DFT results

Crystal & Functional & Ed − EF (outermost-layer Rh atoms) [eV] \\
\hline
Rh(111) under 3% of biaxial tension & PBEsol & -1.69 \\